First-principles data

| Crystal | Space group | Case | Method | Remark | Result |
|---|---|---|---|---|---|
| Ru2Al3 | I4/mmm | random distribution of aluminum vacancies, 12.0 defects per 100 lattice sites, i.e. 20% of the Al sublattice, static lattice, directionally averaged | PBEsol + Kubo-Greenwood | not checked against measurements; the lattice partly rebuilt itself on relaxing; a cell changed shape, which a film might not allow; not fully relaxed | ρ_res 186 micro-ohm cm; ρ_res/c (c = defect concentration) 16 μΩ cm per % of sites |
| β-Ga2O3(010) slab with a fluorinated surface holding 11.6 F per nm² | - | reaction Ga* + 3 F* + Hhfac(g) → Ga vacancy + GaF2(hfac)(g) + HF(g) at a top Ga atom (originally bonded to 3 F and 2 O), cell area 1.37 nm² | ωB97M-V//r²SCAN+rVV10 | r2SCAN+rVV10 missed its lab check on which materials etch; the surface is metastable, as it has a lower form | overall reaction energy per atom removed 4.07 eV |
| gas-phase ion-pair formation e⁻ + Co(acac) → Co⁺ + acac⁻ + e⁻ | - | acac: acetylacetonato | r²SCAN-D4//ωB97X-D3(BJ) | not checked against measurements | reaction threshold energy from thermochemistry at 0 K 9.13 eV |
| Si0.5Ge0.5(100)(2×1) with one H per dimer atom | - | etch step (*Si)SiF3 + HF(g) → *SiH + SiF4(g) (HF breaking the last Si-Si back bond; once the site has reacted with 2 HF), initial bonded neighbors of one Si at the site: F 1.58 Å, F 1.59 Å, F 1.59 Å, Si 2.33 Å, 1.22 nm² slab cell | r²SCAN+rVV10 | one random arrangement of the alloy | r(Si-F) at the TS, bond formed 1.92 Å; r(Si-H) at the TS, bond formed 1.84 Å; r(F-H) at the TS, bond broken 1.17 Å; Si···Si separation in the transition state, a bond that is broken 2.62 Å; minimum possible magnitude of the TS imaginary frequency 988 cm-1 |
| amorphous In-Ga-Zn oxide (In:Ga:Zn = 4:2:3) | - | O atom (bonded to 1 In and 2 Ga at 1.83 to 2.26 Å), defect-free, quenched sample 3 | r²SCAN with semicore states | such values missed their lab check; a learned potential made the glass | C_Q (e²qQ/h) of ¹⁷O 5.61 MHz |
| amorphous ternary oxide containing indium and gallium in a mole ratio of 3 to 1 | - | 12 O atoms (those within 4 Å of the defect) at an O vacancy holding one H (charge -1; as H on metal; the missing O was bonded to 1 In and 2 Ga; nearest metals Ga at 1.7 Å, Ga at 1.9 Å, In at 2.0 Å, In at 3.2 Å and Ga at 3.2 Å) | r²SCAN | not checked against measurements; a learned potential made the glass; it may ionize in a larger cell; metals trap two of the electrons, and in HSE06 such forms are almost never as stable as charge +1; without the cell's charged background, about 0.2 eV higher per unit of positive charge | site-averaged initial-state O 1s CLBE shift relative to the same sites without the defect -0.13 eV |
| thermal ALD recipe for NiSi2 on silicon-terminated NiSi2(111) with NiCl2·TMEDA dosed before SiH2Cl2 | - | doses: 10 Pa for 2 s then 100 Pa for 10 s, with 5 s purges, tmeda: tetramethylethylenediamine | a mean-field microkinetic model on rev-vdW-DF2 (worse than guessing on published processes) | this model missed its lab check; growth from the precursor alone may be false; the model has no sink for the precursor's carbon, so any that stays limits growth; some by-products' volatility is assumed; saturation is unsure, as dense layers rebuild the surface; self-limited growth; the amount may depend on the film's assumed reach | net growth per cycle (GPC) of Ni at 400 °C 17 atoms/nm²; net growth per cycle (GPC) of Si at 400 °C 30 atoms/nm² |
| amorphous Si3N4 with 4.3×10¹⁴ cm⁻² NH2 and 4.3×10¹⁴ cm⁻² NH | - | reaction Ru(C6H6)(chd) → Ru(C6H6)* + chd (Ru(C6H6)(chd) = (benzene)(1,3-cyclohexadiene)ruthenium), supercell area of 1.16 nm² | optB88-vdW//r²SCAN+rVV10 | r2SCAN+rVV10 missed its lab check on barriers; a lower path may exist; from a constrained structure, not a true saddle; its edge-sharing tetrahedra may be unusually reactive; one patch of a glass that a learned potential made; the slab has a lower form | activation barrier from the adsorbed state 2.49 eV; ΔETS (vs. separated reactants) 1.45 eV |
| reaction 21/13 Al3Ta(s) + Al(C2H5)3(g) → 19/13 Al4C3(s) + 21/13 TaC(s) + 15/2 H2(g) | - | - | r²SCAN+rVV10//rev-vdW-DF2 | this method missed its lab check, putting depositions too far uphill | E_elec(products) − E_elec(reactants) -0.19 eV; ΔG_rxn (200 °C, each gas at 1 bar) -4.88 eV; ΔG_rxn (300 °C, each gas at 1 bar) -5.53 eV; ΔG_rxn (400 °C, each gas at 1 bar) -6.19 eV |
| amorphous ternary oxide containing indium and zinc in a mole ratio of 5 to 1 | - | In atom (bonded to 5 O; to 4 O without the defect; 3.42 Å from the defect) at an O vacancy (charge +2; the missing O was bonded to 4 In; nearest metals In at 2.1 Å, In at 2.2 Å, In at 2.3 Å, In at 2.3 Å and In at 3.4 Å) | r²SCAN | such values missed their lab check, which had only other elements; a learned potential made the glass; includes a lasting rearrangement of the glass; the sign means little, as η is near 1 | ¹¹⁵In quadrupolar coupling constant C_Q 281 MHz; quadrupolar asymmetry 1 |
| gas-phase reaction CoBr2 → CoBr + Br | - | - | a collision-limit estimate on ωB97M(2)//PBE0-D3(BJ) | not checked against measurements | log10 of an upper bound on the high-pressure rate constant in s⁻¹ at 200 °C -21.8; log10 of an upper bound on the high-pressure rate constant in s⁻¹ at 300 °C -15.1; log10 of an upper bound on the high-pressure rate constant in s⁻¹ at 400 °C -10.4 |
| AlF3 in amorphous form | - | reaction Al* + F* + H(Me2amd)(g) → Al(Me2amd)* + HF(g) (Me2amd = N,N'-dimethylacetamidinate) at a top Al atom (originally bonded to 5 F), cell area 1.39 nm² | r²SCAN+rVV10 | not checked against measurements; one site of one small amorphous model | ΔE of ligand uptake 0.03 eV |
| aqueous cleavage of the Si-O bond of Si(OH)3-OAs(OH)2 (a cluster model of arsenic-doped oxide) by water | - | associative route in pure H₂O, 3 explicit waters in addition to the reactants | ωB97M-V/SMD//B3LYP-D4 | this method missed its lab check | E_elec(PC) rel. to isolated reactants -43.4 kJ/mol |
| BaMg2Pb2 | P4/nmm | relaxed using the r2SCAN functional | PBEsol + Boltzmann transport with a constant mean free path | not checked against measurements | transverse Lorentz-force magnetoresistance Δρ/ρ (mean over three axes, B × MFP = 100 T nm) 2.7 %; transverse Lorentz-force magnetoresistance Δρ/ρ (mean over three axes, B × MFP = 1000 T nm) 120 %; longitudinal orbital magnetoresistance Δρ/ρ at Bℓ = 100 T nm, averaged over three axes 0.97 %; longitudinal orbital magnetoresistance Δρ/ρ at Bℓ = 1000 T nm, averaged over three axes 16 % |
| otherwise H-terminated Si(110) | - | reaction Ge2H6(g) → Ge2H5* + H* (dissociative adsorption) at two bonded surface atoms (bare Si and bare Si), surface supercell of 1.25 nm² | HSE06-D3(BJ)//r²SCAN+rVV10 with a ωB97M-V cluster correction | not checked against measurements | adsorption energy before reaction, E(adsorbed) − E(separated) -0.60 eV |
| reaction IrO(hfac)* → Ir(hfac)* + O* on Ir(111) | - | hfac: hexafluoroacetylacetonate | optB88-vdW//rev-vdW-DF2 | this method puts whole depositions too far uphill | reaction energy relative to isolated adsorbed species, without coadsorbate interactions -0.08 eV |
| one Li atom on a free-standing 1H-NbS2 monolayer with a top-bottom S vacancy pair at the closest possible separation | - | in its adsorbed configuration | rev-vdW-DF2 | - | Bader effective charge of Li, positive for electron loss 0.90 e; Hirshfeld atomic spin moment, Li 0.00 μ_B; net spin moment 0 μ_B; minimum Li–S distance 2.39 Å; minimum Li–Nb distance 3.04 Å |
| clean Ru(0001) surface | - | surface Ru atom (bonded to 9 Ru, and to O and C of the adsorbate; level with the adsorbate-free surface's top heavy atom) beside reacted W(CO)6 (split into C5O5W (on Ru) and CO (on Ru)), surface concentration Γ = 0.99 nm⁻² | r²SCAN+rVV10 | other products may be lower | shortest Ru–Ru bond 2.57 Å; upper end of the Ru–Ru bond-length range 2.77 Å; Ru(surface)-O(adsorbate) bond distance 2.16 Å; Ru(surface)-C(adsorbate) bond distance 2.29 Å |
| 6-atom nickel nucleus on the surface of monolayer MoSe2 | - | non-reacted adsorption configuration | r²SCAN+rVV10 | this method missed its lab check; the flat form isn't level | energy of the heaped or upright form less the flat-lying form -1.04 eV |
| clean W(110) surface | - | reaction MoCl5 → MoCl4* + Cl* at a full inhibitor layer of 2,2,6,6-tetramethyl-3,5-heptanedione (enol) (bound by Hthd → C11H19O2* + ½ H2; 1.3 per nm²), less one molecule per cell,, supercell area of 1.48 nm² | r²SCAN+rVV10 | an unconfirmed saddle | transition-state Mo–Cl distance (reacting atoms) 2.80 Å; transition-state Mo–W distance (reacting atoms) 2.95 Å; transition-state Cl–W distance (reacting atoms) 3.44 Å |
| isolated Sr⁰–Nb⁰ atom pair | - | lowest state found, a positive value means Nb is the positive end of the dipole | scalar-relativistic r²SCAN | - | μ at 0.3 Å separation -1.12 D; μ at 0.35 Å separation -1.47 D; μ at 0.4 Å separation 2.39 D; μ at 0.45 Å separation 0.00 D; μ at 0.5 Å separation -0.32 D; μ at 0.6 Å separation -0.88 D |
| SnO2 (P42/mnm) with Si on 4.17% of the Sn sites (1.1×10²¹ cm⁻³) | - | periodic array of neutral dopants, at the undoped r2SCAN lattice, no spin-orbit coupling | TASK on r²SCAN geometries | not checked against measurements | free carriers per dopant in the host bands 0.00 |
| a-Al2O3 with OH coverage of 7.2 nm⁻² | - | Cl atom (bonded to Hf; accepting 3 H bonds from O) of intact adsorbed HfCp2Cl2, surface concentration Γ = 0.90 nm⁻² | HSE06 ΔSCF on r²SCAN+rVV10 geometries | not checked against measurements; one small patch, and a learned potential made the glass; the surface is metastable, as it has a lower form | core-level Cl 2p3/2 binding-energy shift (relative to Cl bonded to Hf in gaseous HfCp2Cl2) -0.79 eV |
| amorphous In-Ga-Zn oxide (In:Ga:Zn = 2:1:1) | - | O atom (bonded to 3 In and 1 Ga; 3.15 Å from the defect) at an O vacancy holding one H (charge +1; as H on metal; the missing O was bonded to 2 Ga and 1 Zn; nearest metals Ga at 1.9 Å, Zn at 1.9 Å, Ga at 2.4 Å, Ga at 2.4 Å and Ga at 3.4 Å) | r²SCAN | such values missed their lab check; a learned potential made the glass | C_Q (e²qQ/h) of ¹⁷O -2.16 MHz; quadrupolar asymmetry 0.80 |